* wurtzite AlN, Li_Al–S_N pair, charge +1, spin 1, about Cs symmetry, nucleus: Al with 4 N at 1.86 to 1.93 Å, 1.93 Å from the atom with the most spin, mean of 2 alike: HSE06 ²⁷Al CQ 7.75 MHz, electric field gradient asymmetry parameter 0.15, ∫(ρ↑ − ρ↓) dV over the atom's Voronoi cell 0.004 electrons, integrated s spin density inside the atomic PAW sphere -0.002 electrons, PAW-sphere p spin population of the atom -0.002 electrons, Nd↑ − Nd↓ in the atom's PAW sphere 0.005 electrons
* alpha-Al₂O₃, C_Al–Mg_Al pair, charge -1, spin 1/2, about C1 symmetry, nucleus: Al with 6 O at 1.83 to 2.08 Å, 3.14 Å from the atom with the most spin: r2SCAN on HSE06 geometries ²⁷Al CQ 4.32 MHz, ∫(ρ↑ − ρ↓) dV over the atom's Voronoi cell 0.006 electrons